Calculated properties

| formula | space group | system | functional | remark | result |
|---|---|---|---|---|---|
| amorphous InGaZnO4 | - | H atom (neighbours Zn at 1.63 Å (which has 3 O), Zn at 1.68 Å (4 O); nearest O at 2.54 and 2.59 Å) at interstitial H (charge -1; as H on metal; nearest metals Zn at 1.6 Å, Zn at 1.7 Å, In at 3.2 Å, In at 3.2 Å and Ga at 3.3 Å) | LAK on r2SCAN geometries | such values missed their lab check, which had only other elements; a learned potential made the glass; usually not the lowest form at this charge | nuclear quadrupole coupling constant C_Q of ²H 0.073 MHz; EFG asymmetry parameter η 0.33 |
| reaction Cu(P(CH3)3)(acac)(g) + 3/2 [Al(N(CH3)2)3]2(g) + 7/2 H2(g) → CuAl2(s) + Al(N(CH3)2)2(acac)(g) + P(CH3)3(g) + 7 HN(CH3)2(g) | - | acac: acetylacetonate | optB88-vdW//rev-vdW-DF2 | this method missed its lab check, putting depositions too far uphill | reaction energy (electronic) 2.66 eV; thermodynamic driving force as ΔG of reaction at 200 °C, each gas at 1 bar 0.07 eV; thermodynamic driving force as ΔG of reaction at 300 °C, each gas at 1 bar -0.56 eV; thermodynamic driving force as ΔG of reaction at 400 °C, each gas at 1 bar -1.16 eV |
| clean Si0.25Ge0.75(001) 2x1 | - | reaction SiH3CH3(g) → SiH2CH3* + H* (dissociative adsorption) at the two atoms of one dimer (bare Si and bare Si), 2.51 nm² slab cell | r2SCAN+rVV10 | one random arrangement of the alloy | ZPE correction to the activation barrier, relative to the adsorbed state -0.01 eV; zero-point energy correction to the transition-state energy relative to the separated reactants 0.01 eV; zero-point vibrational contribution to ΔE_ads in the pre-reaction state 0.02 eV; change in zero-point energy from the separated reactants to the product 0.04 eV |
| gaseous [GaH3]2 | - | name: gallium trihydride dimer | binary-encounter-Bethe (BEB) theory on Hartree-Fock orbitals with an ωB97M-V threshold | not checked against measurements | Maxwellian electron-impact ionization rate coefficient at T_e = 2 eV 1.6e-16 m³/s; Maxwellian electron-impact ionization rate coefficient at T_e = 3 eV 1.5e-15 m³/s; Maxwellian electron-impact ionization rate coefficient at T_e = 5 eV 1.1e-14 m³/s; Maxwellian electron-impact ionization rate coefficient at T_e = 10 eV 5.8e-14 m³/s |
| SiO2 on Si(001) | - | Si atom (bonded to 3 O at 1.62 to 1.65 Å; 0.0 Å from the defect's centre; 3.1 Å into the amorphous SiO2 from the interface) at a Si dangling bond (backed by three O) (charge 0; spin moment 1 μB; 3.1 Å into the amorphous SiO2 from the interface) in a stack | HSE06 | one small model of the interface | net charge on Si from ground-state IAO population analysis 1.40 e |
| Ir(111)-(2×2)-O (θ = 1/4, fcc sites) | - | B atom (bonded to 3 F, and to O of the surface) of intact adsorbed BF3, surface concentration Γ = 0.98 nm⁻² | r2SCAN on r2SCAN+rVV10 geometries | a bond of the surface opens | atoms-in-molecules (AIM) charge on B in the ground state 2.45 e; final-state Bader charge of B, including the core-hole charge 2.25 e; adsorbate's uptake of Bader electrons in response to core ionisation (overstates the charge transfer) 0.63 |
| dissociation of adsorbed C2H6 into adsorbed C2H5 and H on the Al/Rh-terminated RhAl(110) surface | - | - | harmonic transition-state theory on optB88-vdW//rev-vdW-DF2 | the same calculation in rev-vdW-DF2 missed its lab check on barriers | log10 of the rate constant of the forward reaction in s⁻¹ at 200 °C 3.5; log10 of the rate constant of the forward reaction in s⁻¹ at 300 °C 5.0; log10 of the rate constant of the forward reaction in s⁻¹ at 400 °C 6.0; base-10 logarithm of the per-site reverse rate constant in s⁻¹ at 300 °C and unit coverages 8.4; log10 γ at 300 °C, γ = reaction probability per gas-surface collision -6.8 |
| reaction Zn(iPr-amd)(C2H5)* → Zn(C2H5)* + iPr-amd* on Co(0001) | - | iPr-amd: N,N'-diisopropylacetamidinate | harmonic transition-state theory on RPBE//rev-vdW-DF2 | the reactant is unbound in this method, so this means little | log10 of the rate constant of the forward reaction in s⁻¹ at 200 °C 7.5; log10 of the rate constant of the forward reaction in s⁻¹ at 300 °C 8.3; log10 of the rate constant of the forward reaction in s⁻¹ at 400 °C 8.8 |
| the gas-phase dissociation SiHFI → SiHF + I | - | - | CCSD(T)//ωB97X-D3(BJ) | not checked against measurements | bond dissociation energy D_0 1.80 eV |
| clean monoclinic HfO2(-111) surface | - | etch step COF2(g) → COF (on 1 Hf and 1 O) + F (on 1 Hf) (COF2 breaking its C-F bond), lateral cell area of 1.31 nm² | r2SCAN+rVV10 | not checked against measurements; no saddle was found; the barrier from the intact adsorbed state is unknown | activation energy from the initial state 0.00 eV |
| In-Ga-Zn oxide (amorphous, 1:1:4 metal atomic ratio) | - | O atom (neighbours Ga at 1.90 Å (which has 4 O), Zn at 1.94 Å (4 O), Zn at 1.98 Å (3 O), Zn at 2.05 Å (3 O); 3.17 Å from the defect) at an O vacancy (charge 0; the missing O was bonded to 4 Zn; nearest metals Zn at 1.5 Å, Zn at 1.8 Å, Zn at 1.9 Å, Zn at 3.2 Å and Zn at 3.3 Å), 1 eV broadening, energies calibrated against the measured ZnO peak | r2SCAN with half a core hole | not checked against measurements; a learned potential made the glass | peak absorption cross section at the oxygen K edge (1st peak out of 4) 0.92 Mb; oxygen K-edge photoabsorption cross section at peak 2 of 4 1.07 Mb; O K-edge absorption cross section at the 3rd of 4 peaks 1.19 Mb; photoabsorption cross-section σ at O K-edge peak 4 of 4 0.50 Mb |
| gaseous NiCp | - | name: (cyclopentadienyl)nickel | B2GP-PLYP-D3(BJ)//ωB97X-D3(BJ) | this method's mean absolute error is over its lab check's limit | ionization energy (adiabatic) 7.40 eV |
| SiH4 adsorbed on Si(111) with monolayer OH termination of the top Si atoms | - | molecular adsorption, coverage 0.87 nm⁻² | HSE06-D3//r2SCAN+rVV10 | not checked against measurements; an idealized termination | adsorption energy (negative if bound) -0.24 eV |
| In-Ga-Zn oxide (amorphous, 3:2:1 metal atomic ratio) | - | In atom (neighbours O at 2.14, 2.16, 2.17 and 2.27 Å; H at 1.79 Å; nearest metal Ga at 2.98 Å; 1.79 Å from the defect) at an O vacancy holding two H (charge +2; as one H on metal and a hydroxyl; the missing O was bonded to 2 In and 1 Zn; nearest metals In at 1.9 Å, Zn at 2.3 Å, In at 2.6 Å, Ga at 2.9 Å and Ga at 3.3 Å) | HSE06 ΔSCF on r2SCAN geometries | not checked against measurements; a learned potential made the glass; without the cell's charged background, about 0.2 eV higher per unit of positive charge | ΔBE(In 3d) relative to the In mean in the defect-free film 0.62 eV |
| ZrCl | R-3m | at the r2SCAN equilibrium geometry | r2SCAN + Boltzmann transport with a constant mean free path | this method missed its lab check; without dispersion, so weakly bound layers or chains may lie too far apart; the lattice has imaginary phonons at 295 K in one or more functionals; the mean Hall coefficient's sign depends on the scattering that is assumed; so anisotropic that a polycrystal's value can lie far from the mean; numerically unsure, as it hardly conducts in one direction | ordinary Hall coefficient R_0 at 295 K in a weak field parallel to a (negative for electron-like carriers) -163 ×10⁻¹⁰ m³/C; ordinary part of the weak-field Hall coefficient at 295 K for H//c (R_H < 0 if electron-like) -26.4 ×10⁻¹⁰ m³/C; direction-averaged ordinary low-field Hall coefficient R_H at 295 K (negative for electrons) -117 ×10⁻¹⁰ m³/C |
| bare amorphous Al2O3 | - | surface Al atom (bonded to 5 O; 2.2 Å below the surface's top heavy atom) | r2SCAN+rVV10 | one small patch, and a learned potential made the glass | minimum bond distance r_min(Al–O) 1.78 angstrom; max. Al-O bond distance 1.96 angstrom |